DFT results

At the r2SCAN+rVV10 level, RuSe2 (Pnnm) (no spin) shows a heat of formation of -0.53 eV per atom. In the lab, RuSe2 (Pa-3) shows a formation enthalpy of -38.6 kcal/mol, or -0.558 eV/atom (298 K).
According to r2SCAN+U+rVV10, MgGeTeO6 (P321, trigonal) has a heat of formation of -1.90 eV per atom.
At the r2SCAN+rVV10 level, Cu2CSe3 (P1) shows a heat of formation of -0.08 eV per atom.
At the r2SCAN+rVV10 level, SrAuSb (P63/mmc, hexagonal) shows a heat of formation of -1.00 eV per atom.
According to r2SCAN+rVV10, GeTeS (Pmmn, orthorhombic) has a heat of formation of -0.11 eV per atom.
At the r2SCAN meta-GGA level, Cr4HfTe5 (P-6m2, hexagonal) shows a heat of formation of -0.43 eV per atom.
According to r2SCAN meta-GGA, ZnGeSiO5 (P-1, triclinic) has a heat of formation of -2.19 eV per atom.
According to r2SCAN+rVV10, Nb3Rh2As2 (Pbam, orthorhombic) has a heat of formation of -0.51 eV per atom.